Calculated properties

r²SCAN+D3(BJ) run on Sr3Bi2Se6 (R-3m), neutral strontium-on-bismuth antisite (SrBi), 33 atoms per supercell finished: mean outward shift of the defect site's first shell of neighbours = 0.116 Å, largest shift of a host atom = 0.251 Å